First-principles data

According to r2SCAN+rVV10, a bilayer of GaSe-type GaInS2 (S-Ga-In-S from the bottom) on HfSe2 with its upper layer shifted 1/6 of the cell's long diagonal from AbC CaaC stacking (stacking letters from the bottom up, uppercase anions and lowercase cations, common strained lattice, AbC AbbA at a shift of 1/3) (remark: not checked against measurements) has an energy relative to AbC AbbA stacking of 50.64 meV per unit cell, an interlayer spacing between the facing atomic planes of 3.498 Å and an electrostatic potential step (vacuum above minus below) of -305.5 mV.